Simulation summary

With transition-state theory on ωB97M(2)//PBE0-D3(BJ), we obtain for the gas-phase reaction Ga(NEtMe)3 + H2O → Ga(NEtMe)2(OH) + HNEtMe (remark: not checked against measurements; the reactants first form a complex; the barrier from the reactants' complex may be much higher) a log10 of the rate per molecule in s⁻¹ under 100 Pa of the co-reactant (200 °C) of 4.1, a log10 of the rate per molecule in s⁻¹ under 100 Pa of the co-reactant (300 °C) of 3.7 and a log10 of the rate per molecule in s⁻¹ under 100 Pa of the co-reactant (400 °C) of 3.4. Calculations on a complex of C incorporated on the O sublattice and Ge incorporated on the Si sublattice (C_O–Ge_Si) in low quartz (silicon(IV) oxide) (charge 0, spin 1, about C1 symmetry, nucleus: Ge with 3 O at 1.73 to 1.74 Å and 1 C at 1.85 Å, part of the defect, 1.85 Å from the atom with the most spin) with HSE06 hybrid DFT yield a quadrupole coupling eQVzz/h of ⁷³Ge of 38.6 MHz, a field-gradient asymmetry η of 0.23, a net spin on the atom (in its Voronoi cell) of 0.037 electrons, a net s spin on the atom (in its PAW sphere) of -0.008 electrons, a net p spin on the atom (in its PAW sphere) of -0.005 electrons and a net d spin on the atom (in its PAW sphere) of 0.022 electrons. Calculations on a Pca2_1 ZrO2 (001) slab in vacuum (6 cation layers) (polar axis c, at -1.5% biaxial strain, with 1 × (OH⁻ added on the positive face and H⁺ added on the negative face) per 26 Å² cell) with r²SCAN+rVV10 (remark: not checked against measurements) yield a mean bond length of O bound to 2 cations (at the polarization's positive face) of 2.00 Å, a mean Bader charge of O bound to 2 cations (at the polarization's positive face) of -1.29 e, a mean bond length of O bound to 4 cations (at the polarization's positive face) of 2.20 Å, a mean Bader charge of O bound to 4 cations (at the polarization's positive face) of -1.36 e, a mean bond length of OH bound to 2 cations (at the polarization's positive face) of 2.23 Å and a mean Bader charge of OH bound to 2 cations (at the polarization's positive face) of -0.71 e. Calculations on a Zn atom (bonded to 4 O; 3.72 Å from the defect) at an O vacancy holding one H (charge -1; as H on metal; the missing O was bonded to 1 In and 3 Zn; nearest metals Zn at 1.5 Å, Zn at 1.8 Å, In at 2.0 Å, Zn at 2.5 Å and Zn at 3.1 Å) in amorphous oxide of In and Zn in the atomic ratio 1:3 with r2SCAN meta-GGA (remark: not checked against measurements; a learned potential made the glass; it may ionize in a larger cell; metals trap two of the electrons, and in HSE06 such forms are almost never as stable as charge +1; without the cell's charged background, about 0.2 eV higher per unit of positive charge; with the core hole its sign may differ) yield an initial-state Zn 1s binding-energy shift (relative to its element's mean in the defect-free film) of -0.26 eV and an initial-state Zn 1s binding-energy shift (relative to the same atom without the defect) of -0.03 eV. Calculations on B11 ZrAg in P4/nmm with r2SCAN meta-GGA yield a lattice constant a of 3.479 Å and a lattice constant c of 6.611 Å. When it is measured, a = 3.471, c = 6.603 Å (B11). With transition-state theory on r²SCAN+rVV10, we obtain for the reaction O-H* + Ru(EtCp)2 → O-Ru(EtCp)* + EtCpH (Ru(EtCp)2 = bis(ethylcyclopentadienyl)ruthenium) at a full inhibitor layer of butanethiol (bound by BuSH + OH* → C4H9S* + H2O; 2.7 per nm²) on OH-terminated amorphous TiO2 (4.1 OH nm⁻²) (1.46 nm² cell, gas at 10 Pa) (remark: not checked against measurements; an unconfirmed saddle; one patch of a glass that a learned potential made; the separated products may be too high; with estimated vibrations) a log10 of the net rate per site in s⁻¹, ignoring competing reactions (150 °C) of -21.1, a log10 of the net rate per site in s⁻¹, ignoring competing reactions (250 °C) of -17.4 and a log10 of the net rate per site in s⁻¹, ignoring competing reactions (350 °C) of -14.9. Calculations on V_O + 2 H near the a-HfO2/a-In3GaZn2O8 interface (0.5 Å into the amorphous In3GaZn2O8 from interface 1) with r2SCAN meta-GGA (remark: one site in one model; the glass itself may hold the carrier; the passivant doesn't stay bonded at the defect; a nearby site is lower; a lower state of another sort isn't counted; includes a wider rearrangement of the stack; the same calculation in HSE06 missed its lab check) yield a transition level above valence band of amorphous In3GaZn2O8 (+4/+2) of 0.57 eV. Calculations on a complex of substitutional As and interstitial C (As_Si–C_i) in elemental silicon (Si) (net spin 1 μB at charge 0 and 0 μB at charge -1) with HISS (remark: it has rearranged away from the named sites; such values missed their lab check) yield a vertical emission energy if radiative (electron capture at charge 0) of 0.21 eV, a vertical photoionization energy (electron release from charge -1) of 0.45 eV, a vertical emission energy if radiative (hole capture at charge -1) of 0.97 eV and a vertical photoionization energy (hole release from charge 0) of 1.21 eV. Calculations on an isolated pair of neutral Ga and Au atoms (lowest electronic state found, relative to the separate atoms) with scalar-relativistic CCSD(T) (remark: not checked against measurements) yield an interaction energy (0.9 Å apart) of 312.8 eV, an interaction energy (1 Å apart) of 197.1 eV, an interaction energy (1.1 Å apart) of 124.8 eV, an interaction energy (1.2 Å apart) of 78.17 eV, an interaction energy (1.3 Å apart) of 48.35 eV and an interaction energy (1.4 Å apart) of 29.44 eV. Calculations on an O atom (bonded to 4 Ga; 3.73 Å from the defect) at interstitial H (charge +1; as a hydroxyl; nearest metals Ga at 2.2 Å, Ga at 2.3 Å, Ga at 2.6 Å, Ga at 2.9 Å and Ga at 2.9 Å) in amorphous Ga2O3 with HSE06 on r²SCAN geometries (remark: such values missed their lab check; a learned potential made the glass; includes a lasting rearrangement of the glass; the sign means little, as η is near 1) yield a quadrupole coupling C_Q of ¹⁷O of -1.30 MHz. Calculations on H2O* → OH* + H* on Ru(0001) already carrying 7.9 × 10¹⁴ O adatoms/cm² (1.02 nm² cell) with rev-vdW-DF2 (remark: this method missed its lab check on clean surfaces' barriers) yield an activation barrier from the adsorbed reactant of 1.10 eV, a reverse activation barrier from the separately adsorbed products of 0.58 eV, an energy of the transition state relative to the gas-phase reactant of 0.35 eV and an energy of the transition state less that on the clean surface, both relative to the gas of 0.15 eV. With r²SCAN+rVV10, we obtain for the etch step *W + *O → WO(g) (the W is an adatom, and takes O from the terrace) on W(110) with 0.9 O per nm² on its terrace (1.13 nm² cell) (remark: not checked against measurements; a higher saddle may lie on the way) an activation barrier of 1.37 eV and a reverse barrier (from the adsorbed products) of 0.56 eV. Calculations on the reaction AlBr⁻(g) → Al(g) + Br⁻(g) with ωB97M-V//ωB97X-D3(BJ) (remark: not checked against measurements) yield a dissociation energy at 0 K of 1.44 eV. With r²SCAN + T-matrix and Boltzmann transport, we obtain for N incorporated on the Ge sublattice (N_Ge) in zinc-blende Ge0.5Si0.5 (ordered model, charge -1, N relaxed off the site, no free-carrier scattering, 1e20 defects/cm³, 300 K, relaxation-time approximation) (remark: this method missed its lab check on dopants that give free carriers; the real, disordered material conducts heat much less well; its structure depends on the supercell's size) a phonon frequency (below which 50% of the heat is carried) of 1.4 THz and a phonon mean free path (below which 50% of the heat is carried) of 190 nm. With PBE0-D3(BJ), we obtain for the gas-phase reaction ZnI2 + HF → ZnFI + HI (remark: not checked against measurements) a reaction enthalpy at 298 K of 88.4 kJ/mol and a reaction entropy at 298 K and 1 bar of 13 J/(mol K). Calculations on the gas-phase reaction Li(hfac) + H2O → Li(OH) + Hhfac (hfac: hexafluoroacetylacetonato) with ωB97M-V//PBE0-D3(BJ) (remark: not checked against measurements) yield a reaction enthalpy at 298 K of 180.1 kJ/mol, a Gibbs energy of reaction at 298 K and 1 bar of 176 kJ/mol, a Gibbs energy of reaction at 500 K and 1 bar of 173 kJ/mol and a Gibbs energy of reaction at 700 K and 1 bar of 170 kJ/mol. Calculations on the third transition state in the aqueous cleavage of the In-O bond of In(OH)2(H2O)-OZn(OH)(H2O)2 (a cluster model of an oxide of In, Ga, Zn or Sn, such as IGZO or ITO) by oxalic acid (3 further explicit waters, etchant at 1 mol/L, a path on which the metal first binds the new group; at this point: In-O breaks) with ωB97M-V/SMD//B3LYP-D4 yield a In-O Wiberg bond order (bond to the leaving group) of 0.07, an intrinsic atomic orbital charge on the central In of 1.57 e and an intrinsic atomic orbital charge on the leaving O of -1.07 e. Calculations on As migration by the interstitial mechanism in theta-Al2O3 in C2/m (path: the lowest for long-range travel along one line, charge -1) with DFT (PBEsol) (remark: a rival form or path lies close; not checked against measurements) yield a lowest principal value of the saddle's elastic dipole less the ground state's orientation average (positive if it expands the crystal) of -14.6 eV, a middle principal value of the saddle's elastic dipole less the ground state's orientation average (positive if it expands the crystal) of -6.4 eV and a highest principal value of the saddle's elastic dipole less the ground state's orientation average (positive if it expands the crystal) of 7.3 eV. With r²SCAN+rVV10, we obtain for the rock-salt phase of AlN containing 8.33 at.% Hf (cation basis) and 8.33 at.% C (anion basis) (stress-free, one quasi-random Al44Hf4C4N44 cell) an effective coordination number of C of 5.8 and a mean bond length of C of 2.071 Å. With one-shot HSE06 on r²SCAN+rVV10 orbitals and geometries, we obtain for a Pca2_1 Hf0.5Zr0.5O2 (011) slab in vacuum (8 cation layers) (polar axis c, Hf and Zr in alternate planes, with 3 NH3 taken up on each face per 37 Å² cell) (remark: not checked against measurements; some molecules are loosely bound and turn easily; sensitive to the arrangement of H; the k-mesh can miss a band edge) an ionisation energy (polarization's positive face) of 4.30 eV, an ionisation energy (polarization's negative face) of 5.23 eV, an electron affinity (polarization's positive face) of 0.76 eV, an electron affinity (polarization's negative face) of 1.69 eV and a calculated band gap (counting any surface states) of 3.5 eV. Calculations on O at the Σ5 (210)[001] symmetric tilt grain boundary in fcc Cu (one solute atom per 0.86 nm²) with RPBE (remark: the same calculation in r2SCAN missed its lab check) yield a segregation energy from an interstitial site in bulk Cu (negative if bound) (most stable site) of -0.99 eV. With r²SCAN+rVV10, we obtain for polar orthorhombic (Pca21) HfO2 with Y on 6.25% of the cation sites and Nb on 6.25% of the cation sites ((001) film at 0% biaxial strain, one quasi-random Hf28Y2Nb2O64 cell, single domain, axis 1 the long one and 3 along the polarization as counted from fluorite) a clamped-ion piezoelectric constant e33 of 0.63 C/m², an internal-strain part of the piezoelectric constant e33 of -2.08 C/m² and a clamped-ion elastic constant C33 of 448 GPa. With rev-vdW-DF2//r²SCAN+rVV10, we obtain for the reaction HCl(g) → Cl(surface) + 1/2 H2(g) on (100) face of cubic TaN carrying 5.2 adsorbed chlorine atoms per nm², with no adsorbates beforehand (0.77 nm² cell) (remark: not checked against measurements; r2SCAN+rVV10's magnetism here may be an artefact; the starting surface has a lower form) a mean reaction energy (from zero up to this coverage) of -1.83 eV. Calculations on the reaction O-H* + MoCl5 → O-MoCl4* + HCl at a full inhibitor layer of (dimethylamino)trimethylsilane (bound by SiMe3(NMe2) + H* → SiC3H9* + C2H7N; 2.5 per nm²), less one molecule per cell, on NH2/OH/NH-terminated amorphous Si2N2O (1.7, 3.4 and 3.4 groups/nm², respectively) (1.18 nm² cell) with HSE06-D3(BJ)//r²SCAN+rVV10 (remark: not checked against measurements; its edge-sharing tetrahedra may be unusually reactive; one patch of a glass that a learned potential made; the slab has a lower form) yield a reaction energy (from the separated reactants to the adsorbed products) of -1.59 eV and a reaction energy (from the separated reactants to the separated products) of -1.15 eV. With B2GP-PLYP-D3(BJ)//ωB97X-D3(BJ), we obtain for gas-phase dissociative attachment (e + GaF2(OH) → OH⁻ + GaF2) (remark: not checked against measurements) a thermochemical threshold energy at 0 K of 2.51 eV. With HSE06 hybrid DFT, we obtain for a complex of Al incorporated on the Ga sublattice and the N self-interstitial (Al_Ga–N_i) in gallium mononitride (GaN) (charge +1, spin 1, about Cs symmetry, nucleus: Ga with 4 N at 1.96 Å, 2.92 Å from the atom with the most spin) (remark: the isotropic part lacks core polarization) a principal ⁶⁹Ga hyperfine value (smallest in size) of -7.28 MHz, a principal ⁶⁹Ga hyperfine value (middle in size) of -9.06 MHz and a principal ⁶⁹Ga hyperfine value (largest in size) of -9.18 MHz. Calculations on the intermediate in the aqueous cleavage of the Si-O bond of Si(OH)2-O in the ring Si(OH)2O(Si(OH)2O) (a cluster model of strained SiO2) by acid hydrolysis with H3O⁺ (3 further explicit waters, etchant at 1 mol/L, associative path; at this point: adduct) with B3LYP-D4/C-PCM yield a Si-O distance (bond to the leaving group) of 1.726 Å. With PBEsol ΔSCF on r²SCAN geometries, we obtain for a P-site vacancy (V_P) in indium monophosphide (InP) (charge -1, atom: In with 3 P at 2.59 to 2.74 Å and 1 In at 3.04 Å, 2.2 Å from the defect) (remark: such values missed their lab check, which had only other elements; one k-point can split like atoms by about 0.3 eV) a core-level In 3d binding-energy shift (relative to the perfect crystal) of -0.46 eV. With CCSD(T)//ωB97X-D3(BJ), we obtain for gaseous YF2 (name: yttrium difluoride) an adiabatic ionization energy of 6.50 eV. Calculations on the elementary step CH3CH(CH3)NCCHNC(C)CH3* → CH3CH(CH3)NCCHN* + CH3CC* on CoAl(110) with mixed Al/Co termination with harmonic transition-state theory on r²SCAN+rVV10//rev-vdW-DF2 (remark: the same calculation in rev-vdW-DF2 missed its lab check on barriers; the program warned about an electronic state; the slab's lower magnetic state isn't used) yield a log10 of the forward rate constant in s⁻¹ (200 °C) of 6.2, a log10 of the forward rate constant in s⁻¹ (300 °C) of 7.5 and a log10 of the forward rate constant in s⁻¹ (400 °C) of 8.4. With HSE06 on r²SCAN geometries, we obtain for a Ga atom (bonded to 4 O; 3.76 Å from the defect) at interstitial H (charge -1; as H on metal; nearest metals Zn at 1.8 Å, In at 1.9 Å, In at 2.8 Å, Ga at 2.8 Å and In at 3.1 Å) in amorphous InGaZnO4 of low density (5.24 g/cm³) (remark: such values missed their lab check; a learned potential made the glass; usually not the lowest form at this charge) a quadrupole coupling C_Q of ⁷¹Ga of -15.7 MHz. Calculations on an O atom (of a hydroxyl; neighbours Zn at 1.96 Å (which has 4 O), In at 2.20 Å (4 O), In at 2.23 Å (6 O); H at 0.992 Å; 0.99 Å from the defect) at interstitial H (charge -1; as a hydroxyl; nearest metals Zn at 2.5 Å, Ga at 2.6 Å, In at 2.8 Å, In at 2.9 Å and In at 3.0 Å) in amorphous In-Ga-Zn oxide (In:Ga:Zn = 2:3:1) with HSE06 on r²SCAN geometries (remark: such values missed their lab check; a learned potential made the glass; metals trap two of the electrons, and in HSE06 such forms are almost never as stable as charge +1; includes a lasting rearrangement of the glass) yield a quadrupole coupling C_Q of ¹⁷O of -4.80 MHz and a field-gradient asymmetry η of 0.10.